Simulation summary

[DFT (PBEsol)] Ac-Ag-Al compound Ac2Ag3Al5 [P4mm, no. 99]: volume = 21.8 Å³ per atom
[DFT (r2SCAN)] hafnium gold carbide (Hf2AuC) [P63/mmc, no. 194]: volume = 16.4 Å³ per atom